DFT results

crystal; symmetry; theory; result
AgNdAs₂; P4/nmm, #129; DFT-r2SCAN; "ε″ (interband, 3 eV) 10; ε″ (interband, 5 eV) 8.3"
Sc6Pd5Sn; Cmmm; DFT-r2SCAN; "ε″ (interband, 3 eV) 6.5; ε″ (interband, 5 eV) 14"
Zr3RuB7; Cmcm; DFT-r2SCAN; "ε″ (interband, 0.5 eV) 65; ε″ (interband, 0.75 eV) 45; ε″ (interband, 1 eV) 29; ε″ (interband, 1.25 eV) 23; ε″ (interband, 1.5 eV) 21; ε″ (interband, 2 eV) 19"
CaZn3Ge2; C2/m; DFT-r2SCAN; "ε″ (interband, 0.5 eV) 28; ε″ (interband, 0.75 eV) 27; ε″ (interband, 1 eV) 32; ε″ (interband, 1.25 eV) 27; ε″ (interband, 1.5 eV) 26; ε″ (interband, 2 eV) 30"
TiGeSe; P4/nmm, #129; DFT-r2SCAN; "ε″ (interband, 0.5 eV) 9.8; ε″ (interband, 0.75 eV) 8.2; ε″ (interband, 1 eV) 15; ε″ (interband, 1.25 eV) 15; ε″ (interband, 1.5 eV) 20; ε″ (interband, 2 eV) 23"
In₂CoLaTe; P4/mmm, #123; r2SCAN+rVV10; "ε″ (interband, 0.5 eV) 8.4; ε″ (interband, 0.75 eV) 6.3; ε″ (interband, 1 eV) 6.3; ε″ (interband, 1.25 eV) 8.0; ε″ (interband, 1.5 eV) 13; ε″ (interband, 2 eV) 13"
Mo₁₁V; Immm, #71; DFT-r2SCAN; "ε″ (interband, 0.5 eV) 25; ε″ (interband, 0.75 eV) 20; ε″ (interband, 1 eV) 24; ε″ (interband, 1.25 eV) 26; ε″ (interband, 1.5 eV) 31; ε″ (interband, 2 eV) 30"
Sn₂Ag₇Mg₂; C2/m, #12; DFT-r2SCAN; "ε″ (interband, 0.5 eV) 68; ε″ (interband, 0.75 eV) 44; ε″ (interband, 1 eV) 39; ε″ (interband, 1.25 eV) 32; ε″ (interband, 1.5 eV) 24; ε″ (interband, 2 eV) 19"
ReEr₂B₆; Pbam, #55; DFT-r2SCAN; "ε″ (interband, 3 eV) 13; ε″ (interband, 5 eV) 10"
Sn₂AgSb; R3̄m, #166; r2SCAN+rVV10; "ε″ (interband, 0.5 eV) 179; ε″ (interband, 0.75 eV) 84; ε″ (interband, 1 eV) 43; ε″ (interband, 1.25 eV) 46; ε″ (interband, 1.5 eV) 34; ε″ (interband, 2 eV) 23"
Ga₄Zn₃IrCa₂; P4̄m2, #115; DFT-r2SCAN; "ε″ (interband, 3 eV) 11; ε″ (interband, 5 eV) 6.4"
Ag5Au4Sn; C2/m; DFT-r2SCAN; "ε″ (interband, 3 eV) 6.3; ε″ (interband, 5 eV) 4.1"
Al₆Pd₅Mg; Cmmm, #65; DFT-r2SCAN; "ε″ (interband, 0.5 eV) 84; ε″ (interband, 0.75 eV) 32; ε″ (interband, 1 eV) 13; ε″ (interband, 1.25 eV) 7.5; ε″ (interband, 1.5 eV) 6.3; ε″ (interband, 2 eV) 12"
MoW₂NbB₄; Amm2, #38; DFT-r2SCAN; "ε″ (interband, 3 eV) 14; ε″ (interband, 5 eV) 15"
Ga₃Ir₂Sc; Cmcm, #63; DFT-r2SCAN; "ε″ (interband, 3 eV) 11; ε″ (interband, 5 eV) 9.7"
GaInAu₂; C2/m, #12; DFT-r2SCAN; "ε″ (interband, 3 eV) 4.5; ε″ (interband, 5 eV) 3.3"
GaRh₂; I4/mmm, #139; DFT-r2SCAN; "ε″ (interband, 3 eV) 13; ε″ (interband, 5 eV) 6.4"
CuPS; Pnma, #62; DFT-r2SCAN; "ε″ (interband, 0.5 eV) 1.5; ε″ (interband, 0.75 eV) 2.0; ε″ (interband, 1 eV) 2.1; ε″ (interband, 1.25 eV) 2.7; ε″ (interband, 1.5 eV) 3.0; ε″ (interband, 2 eV) 4.5"
BiHgAs; Cmcm, #63; r2SCAN+rVV10; "ε″ (interband, 3 eV) 8.5; ε″ (interband, 5 eV) 2.5"
Ir₅Ce₂B₂; R3̄m, #166; DFT-r2SCAN; "ε″ (interband, 0.5 eV) 47; ε″ (interband, 0.75 eV) 46; ε″ (interband, 1 eV) 52; ε″ (interband, 1.25 eV) 45; ε″ (interband, 1.5 eV) 38; ε″ (interband, 2 eV) 30"
In₂Rh₃Hf₂; R3̄m, #166; DFT-r2SCAN; "ε″ (interband, 0.5 eV) 27; ε″ (interband, 0.75 eV) 32; ε″ (interband, 1 eV) 28; ε″ (interband, 1.25 eV) 23; ε″ (interband, 1.5 eV) 17; ε″ (interband, 2 eV) 19"
CuMg₂Si₂; C2/m, #12; DFT-r2SCAN; "ε″ (interband, 0.5 eV) 19; ε″ (interband, 0.75 eV) 14; ε″ (interband, 1 eV) 14; ε″ (interband, 1.25 eV) 16; ε″ (interband, 1.5 eV) 19; ε″ (interband, 2 eV) 19"
AlCu; Cm, #8; DFT-r2SCAN; "ε″ (interband, 3 eV) 14; ε″ (interband, 5 eV) 6.6"
YZrIn2; P4/mmm; DFT-r2SCAN; "ε″ (interband, 3 eV) 15; ε″ (interband, 5 eV) 10"
Be₈ReMo₃; P3m1, #156; DFT-r2SCAN; "ε″ (interband, 3 eV) 21; ε″ (interband, 5 eV) 9.7"
SnMn₂Ti₂; Cmmm, #65; DFT-r2SCAN; "ε″ (interband, 3 eV) 17; ε″ (interband, 5 eV) 7.5"
Sr2Cu5Al5; Pmmm; DFT-r2SCAN; "ε″ (interband, 0.5 eV) 85; ε″ (interband, 0.75 eV) 31; ε″ (interband, 1 eV) 12; ε″ (interband, 1.25 eV) 14; ε″ (interband, 1.5 eV) 18; ε″ (interband, 2 eV) 20"
Ba3Pd2Au2Ge4; Immm; DFT-r2SCAN; "ε″ (interband, 3 eV) 7.0; ε″ (interband, 5 eV) 6.5"
Ag₂Zr₃Mg₂; Cmmm, #65; DFT-r2SCAN; "ε″ (interband, 0.5 eV) 87; ε″ (interband, 0.75 eV) 57; ε″ (interband, 1 eV) 47; ε″ (interband, 1.25 eV) 40; ε″ (interband, 1.5 eV) 40; ε″ (interband, 2 eV) 24"
Pt₂Hf₂Sc; P4/mbm, #127; DFT-r2SCAN; "ε″ (interband, 0.5 eV) 78; ε″ (interband, 0.75 eV) 43; ε″ (interband, 1 eV) 43; ε″ (interband, 1.25 eV) 37; ε″ (interband, 1.5 eV) 28; ε″ (interband, 2 eV) 19"
SnGa₆Zn; P1̄, #2; DFT-r2SCAN; "ε″ (interband, 0.5 eV) 122; ε″ (interband, 0.75 eV) 39; ε″ (interband, 1 eV) 26; ε″ (interband, 1.25 eV) 28; ε″ (interband, 1.5 eV) 31; ε″ (interband, 2 eV) 33"
Ti4VN4; I4/m; DFT-r2SCAN; "ε″ (interband, 3 eV) 9.4; ε″ (interband, 5 eV) 6.4"